When a C atom (bonded to 3 H and Si, and to Ta of the surface; one of 2 alike) of intact adsorbed SiMe3(NHSiMe3) on clean, distorted cubic TaN(100) surface (0.65 nm⁻² coverage) is calculated with r²SCAN ΔSCF on r²SCAN+rVV10 geometries (remark: not checked against measurements; the thin slab distorts; the surface is metastable, as it has a lower form; the slab is probably too thin, so it may be 0.4 eV off; at best metastable, as a reacted form is lower), the initial-state part of the C 1s shift (relative to C bonded to 3 H and Si in gaseous SiMe3(NHSiMe3), after adding the adsorbate-free surface's work function) is 1.29 eV.